Simulation summary

[r2SCAN+rVV10//rev-vdW-DF2] reaction Rh(EtCp)(cod)* → Rh(cyclo[CCH2CH2CHCHCH2CH2CH])(EtCp)* + H* on Rh(211) precovered with 7.9 NH per nm², 1.78 nm² cell, cod: 1,5-cyclooctadiene (remark: the same calculation in rev-vdW-DF2 missed its lab check on clean surfaces' barriers; the slab's lower magnetic state isn't used): activation barrier from the adsorbed reactant = 0.59 eV
[rev-vdW-DF2] reaction AlH2(EtCp)* → AlH(EtCp)* + H* on Al/Ru-terminated RuAl(110) (remark: this method missed its lab check; an adsorbate's ring lies on the surface, and has nearly left its metal; the top lies below the separated reactants or products): activation barrier from the adsorbed reactant = 0.03 eV
[optB88-vdW//rev-vdW-DF2] reaction Ir(EtCp)(chd)* → Ir(cyclo[CH2CHCHCHCHCH])(EtCp)* + H* on Ir(211), chd: 1,3-cyclohexadiene (remark: the same calculation in rev-vdW-DF2 missed its lab check; an adsorbate's ring lies on the surface, and has nearly left its metal; DFT didn't follow the whole path): activation barrier from the adsorbed reactant = 0.11 eV
[optB88-vdW//rev-vdW-DF2] dissociation of Mo(HBr)(NH)Br* into Mo(NH)Br* and HBr* on Mo/N-terminated β-Mo₂N(001) (remark: the same calculation in rev-vdW-DF2 missed its lab check; the program warned about an electronic state): activation barrier from the adsorbed reactant = 0.60 eV
[rev-vdW-DF2] the reaction SiH3CH3* → SiH2CH3* + H* on Si-terminated NiSi2(111) precovered with 9.5 Cl per nm², 1.15 nm² cell (remark: this method missed its lab check on clean surfaces' barriers; the surface itself rearranges; the layer rearranges into a higher form than its reference, and a lower one may exist): activation barrier from the adsorbed reactant = 1.69 eV, reverse activation barrier from the separately adsorbed products = 1.05 eV, energy of the transition state relative to the gas-phase reactant = 1.45 eV
[optB88-vdW//rev-vdW-DF2] reaction NiCp(NO)* → Ni(cyclo[CCHCHCHCH])(NO)* + H* on Ni-terminated δ-Ni2Si(100) (axes b < a < c) precovered with 2.9 N(CH3)2 per nm², A = 1.05 nm² (remark: the same calculation in rev-vdW-DF2 missed its lab check on clean surfaces' barriers; the layer rearranges into a higher form than its reference, and a lower one may exist; an adsorbate's ring lies on the surface, and has nearly left its metal; the surface itself rearranges): activation barrier from the adsorbed reactant = 1.03 eV
[optB88-vdW//rev-vdW-DF2] reaction Mo(CH2CHCH2)Cp(CO)2* → Mo(CH2CHCH2)(CO)2* + (Cp)* on Mo(321) precovered with 10.8 H per nm², A = 1.67 nm² (remark: the same calculation in rev-vdW-DF2 missed its lab check on clean surfaces' barriers; an adsorbate's ring lies on the surface, and has nearly left its metal; the barrier may be too high, as the path starts above the reactants' lowest state): activation barrier from the adsorbed reactant = 0.26 eV
[RPBE//rev-vdW-DF2] the reaction Ru(PF3)2* → Ru(PF3)* + PF3* on Ru/Si-terminated CsCl-type RuSi(110) precovered with 14.4 Si per nm², 0.97 nm² cell (remark: the surface itself rearranges; the layer rearranges into a higher form than its reference, and a lower one may exist; the barrier may be too high, as the path starts above the reactants' lowest state): activation barrier from the adsorbed reactant = 1.49 eV
[rev-vdW-DF2] reaction AlH2(iPr-amd)* → AlH(iPr-amd)* + H* on Al/Cu-terminated η2-CuAl(001) (axes b < c < a), iPr-amd: N,N'-diisopropylacetamidinate (remark: this method missed its lab check): activation barrier from the adsorbed reactant = 0.99 eV, energy of the transition state relative to the gas-phase reactant = -1.17 eV
[RPBE//rev-vdW-DF2] Si₃H₈* → SiH₃SiH₂SiH₂* + H* on O-precovered, Si-terminated Mo₃Si(110) (17.0 O/nm²), A = 1.35 nm² (remark: the surface itself rearranges; the layer rearranges into a lower form than its reference; an adsorbed state may be short-lived; it may split as it lands; the layer has a lower arrangement that the search missed; counts from the reactant's rearranged layer; the top may be too high, as its layer is in a higher form than the reactant's; the search may have missed a lower arrangement of the layer; may include a further rebuilding of the surface; a lower path, on which other bonds change too, may exist; the reactant is unbound in this method, so this means little): activation barrier from the adsorbed reactant = 1.42 eV
[RPBE//rev-vdW-DF2] the reaction Ti(N(CH3)2)3(Cp)* → Ti(N(CH3)2)3* + (Cp)* on Si-terminated C54-TiSi2(111) precovered with 4.4 I per nm², 1.82 nm² cell (remark: the layer rearranges into a higher form than its reference, and a lower one may exist; only an estimate, as no saddle converged; the reactant is unbound in this method, so this means little): activation barrier from the adsorbed reactant = 2.83 eV
[rev-vdW-DF2] reaction SiH2Cl2* → SiHCl2* + H* on Si-terminated IrSi(011) (axes b < a < c) precovered with 2.5 CH2CHCH2 per nm², A = 1.57 nm² (remark: this method missed its lab check on clean surfaces' barriers): activation barrier from the adsorbed reactant = 0.72 eV, reverse activation barrier from the separately adsorbed products = 2.20 eV, energy of the transition state relative to the gas-phase reactant = 0.35 eV, energy of the transition state less that on the clean surface, both relative to the gas = 0.75 eV
[r2SCAN+rVV10//rev-vdW-DF2] reaction Si₂Cl₆* → 2 SiCl₃* on Si-terminated CoSi₂(111) precovered with 16.1 Si per nm², A = 1.12 nm² (remark: the same calculation in rev-vdW-DF2 missed its lab check on clean surfaces' barriers; a lower path, on which other bonds change too, may exist; only an estimate, as no saddle converged): activation barrier from the adsorbed reactant = 1.57 eV, energy of the transition state relative to the gas-phase reactant = 1.09 eV
[RPBE//rev-vdW-DF2] reaction Zr(cyclo[CCHCHCHCH])CpCl2* → ZrCpCl2* + cyclo[CCHCHCHCH]* on Al-terminated D023-ZrAl3(110): activation barrier from the adsorbed reactant = 0.28 eV
[rev-vdW-DF2] SiHBr* → SiBr* + H* on the Mo/Si-terminated (110) surface of tetragonal MoSi₂ (remark: this method missed its lab check; only an estimate, as no saddle converged): activation barrier from the adsorbed reactant = 0.37 eV
[rev-vdW-DF2] reaction Si2H6* → 2 SiH3* on Si-terminated tetragonal WSi2(112) precovered with 4.0 N(CH3)2 per nm², A = 1.24 nm² (remark: this method missed its lab check on clean surfaces' barriers; DFT didn't follow the whole path): activation barrier from the adsorbed reactant = 1.20 eV, reverse activation barrier from the separately adsorbed products = 1.81 eV, energy of the transition state relative to the gas-phase reactant = 0.86 eV, energy of the transition state less that on the clean surface, both relative to the gas = 0.70 eV
[r2SCAN+rVV10//rev-vdW-DF2] dissociation of adsorbed CH into C and H adatoms on the Al-terminated Ni₂Al₃(10-11) surface (remark: the same calculation in rev-vdW-DF2 missed its lab check): activation barrier from the adsorbed reactant = 2.11 eV
[r2SCAN+rVV10//rev-vdW-DF2] the reaction SiI3N(CH3)2* → SiI2N(CH3)2* + I* on Si-terminated HfSi(210) (axes b < c < a) (remark: the same calculation in rev-vdW-DF2 missed its lab check; an adsorbate has partly split; it probably has a faster way to split; further bonds break past the saddle): activation barrier from the adsorbed reactant = 0.13 eV
[r2SCAN+rVV10//rev-vdW-DF2] the reaction Si3H8* → SiH3SiHSiH3* + H* on Si-terminated TaSi2(10-12) precovered with 15.7 F per nm², 1.53 nm² cell (remark: the same calculation in rev-vdW-DF2 missed its lab check on clean surfaces' barriers; the surface itself rearranges; the layer rearranges into a lower form than its reference; an adsorbed state may be short-lived; it may split as it lands; the layer has a lower arrangement that the search missed; counts from the reactant's rearranged layer; the top may be too high, as its layer is in a higher form than the reactant's; the search may have missed a lower arrangement of the layer; may include a further rebuilding of the surface): activation barrier from the adsorbed reactant = 1.19 eV
[rev-vdW-DF2] reaction Cu(P(CH3)3)(Cp)* → Cu(cyclo[CCHCHCHCH])(P(CH3)3)* + H* on Al-terminated θ-CuAl2(001) precovered with 6.6 CH3 per nm², A = 1.83 nm² (remark: this method missed its lab check on clean surfaces' barriers; the surface itself rearranges; the layer rearranges into a higher form than its reference, and a lower one may exist): activation barrier from the adsorbed reactant = 1.07 eV
[rev-vdW-DF2] elementary step *CH₃N → *CH₂N + *H on the Ni/Si-terminated (010) facet of NiSi in the cell setting with b < a < c (remark: this method missed its lab check; the barrier may be too low, as DFT didn't follow the whole path): activation barrier from the adsorbed reactant = 1.24 eV
[RPBE//rev-vdW-DF2] SiIN(C(CH₃)(NCH₃))(CH₃)(ads) → SiN(C(CH₃)(NCH₃))(CH₃)(ads) + I(ads) on ScSi(010) with Sc/Si termination (axes c < a < b) (remark: the top lies below the separated reactants or products): activation barrier from the adsorbed reactant = -0.01 eV
[RPBE//rev-vdW-DF2] reaction AlH2(acac)* → AlH(acac)* + H* on Al-terminated NiAl(100), acac: acetylacetonate (remark: a bond is so stretched that an adsorbate may be little more than its pieces): activation barrier from the adsorbed reactant = 0.33 eV
[RPBE//rev-vdW-DF2] the reaction N2O* → NO* + N* on Ru(0001) precovered with 1.9 chd per nm², 1.59 nm² cell, chd: 1,3-cyclohexadiene: activation barrier from the adsorbed reactant = 0.17 eV, reverse activation barrier from the separately adsorbed products = 2.06 eV, energy of the transition state relative to the gas-phase reactant = -0.21 eV